With r2SCAN, we obtain for an added rhodium atom in amorphous SiOₓ at x = 1.75 (charge 0, mean over cells' lowest sites) (remark: this method missed its lab check; the glass is a bond-switching model) a distance from Rh to its nearest neighbor of 2.16 angstrom.
Calculations on an extra Rh atom in amorphous Y2Si2O7 (charge 0, mean over cells' lowest sites) with r2SCAN (remark: this method missed its lab check; a learned potential made the glass) yield a distance from Rh to its nearest neighbor of 2.09 angstrom.